Q: What does DFT (LDA) give for the (010) surface of NbW2 (space group Fmmm) (9.1 Å film) (remark: doubtful: it includes the strain energy of another functional's geometry)?
A: The γ<sub>surf</sub> is 3.32 J m⁻².

Q: What does rigid-ion Morse (force field) give for the (010) surface of monoclinic Li2ZrO3 (space group C2/c) (13.6 Å film)?
A: The γ<sub>surf</sub> is 3.02 J m⁻².

Task: estimate the DFT (LDA) result for a (10-10) slab of TiSiC<sub>2</sub> (space group #186) (d<sub>slab</sub> = 8.4 Å) (remark: doubtful: it includes the strain energy of another functional's geometry).
Answer: γ<sub>surf</sub> 2.31 J m⁻²

Q: What does RPBE give for a (100) slab of yttrium nickel borocarbide (YNi<sub>2</sub>B<sub>2</sub>C) (space group #139) (d<sub>slab</sub> = 5.3 Å) (remark: doubtful: it includes the strain energy of another functional's geometry)?
A: The γ<sub>surf</sub> is 2.14 J m⁻².

Task: estimate the rigid-ion Morse (force field) result for a (001) slab of zinc metastannate (ZnSnO<sub>3</sub>) (space group #12) (d<sub>slab</sub> = 11.8 Å).
Answer: γ<sub>surf</sub> 1.06 J m⁻²

Q: What does DFT (r2SCAN) give for a (010) slab of E-phase NiTiSi (d<sub>slab</sub> = 5.4 Å) (remark: doubtful: it includes the strain energy of another functional's geometry)?
A: The γ<sub>surf</sub> is 2.71 J m⁻².

Q: What does PET-OMat-S (machine-learned potential) give for a (010) slab of MoSi<sub>2</sub>C<sub>3</sub> (space group #44) (d<sub>slab</sub> = 14.5 Å)?
A: The γ<sub>surf</sub> is 1.59 J m⁻².

Task: estimate the DFT (PBE) result for a (11-20) slab of Ge<sub>2</sub>STe (space group #160) (d<sub>slab</sub> = 8.0 Å) (remark: doubtful: it includes the strain energy of another functional's geometry).
Answer: γ<sub>surf</sub> 0.11 J m⁻²

Task: estimate the DFT (PBE) result for the (100) surface of MgZnO2 (space group Pmn21) (6.6 Å film).
Answer: γ<sub>surf</sub> 1.10 J m⁻²

Q: What does DFT (LDA) give for a (110) slab of monoclinic indium germanate (d<sub>slab</sub> = 5.3 Å) (remark: doubtful: it includes the strain energy of another functional's geometry)?
A: The γ<sub>surf</sub> is 1.31 J m⁻².

Task: estimate the revPBE result for the (001) surface of LiAg (space group I41/amd) (9.1 Å film) (remark: doubtful: it includes the strain energy of another functional's geometry).
Answer: γ<sub>surf</sub> 0.56 J m⁻²

Task: estimate the TPSS result for the (11-20) surface of LiBiO3 (space group R-3c) (8.2 Å film) (remark: doubtful: it includes the strain energy of another functional's geometry).
Answer: γ<sub>surf</sub> 1.08 J m⁻²

Q: What does DFT (PBEsol) give for a (11-20) slab of copper indium oxide (CuInO<sub>2</sub>) (space group #160) (d<sub>slab</sub> = 5.1 Å)?
A: The γ<sub>surf</sub> is 0.83 J m⁻².

Q: What does DFT (PBEsol) give for a (100) slab of In<sub>3</sub>P<sub>2</sub>Sb (space group #119) (d<sub>slab</sub> = 6.5 Å)?
A: The γ<sub>surf</sub> is 0.59 J m⁻².

Task: estimate the PBE+D3(BJ) result for a (0001) slab of alpha-quartz germanium dioxide (space group #152) (d<sub>slab</sub> = 5.7 Å) (remark: doubtful: it includes the strain energy of another functional's geometry).
Answer: γ<sub>surf</sub> 1.79 J m⁻²

Task: estimate the PET-OMat-S (machine-learned potential) result for a (11-20) slab of CuPt-ordered Ga<sub>2</sub>PAs (space group #160) (d<sub>slab</sub> = 4.0 Å).
Answer: γ<sub>surf</sub> 0.49 J m⁻²